DFT results

RuOF adsorbed on Ru(0001) precovered with 3.9 O per nm², 1.02 nm² cell | rev-vdW-DF2 | q_ads (Bader) -0.70 e | adsorption-induced work function change 0.45 eV | upper end of the adsorbate's harmonic vibrational spectrum 612 cm^-1
Cp adsorbed on Mo(110) precovered with 11.4 O per nm², 1.75 nm² of surface per periodic cell | rev-vdW-DF2 (remark: the layer has a lower arrangement that the search missed) | q_ads (Bader) -0.24 e | adsorption-induced work function change -0.64 eV | upper end of the adsorbate's harmonic vibrational spectrum 3132 cm^-1
CHC(O)CCHCHC adsorbed on the Rh(211) surface | rev-vdW-DF2 | q_ads (Bader) -0.99 e | ΔΦ (after minus before adsorption) at one adsorbate per 1.07 nm² -0.31 eV | upper end of the adsorbate's harmonic vibrational spectrum 3032 cm^-1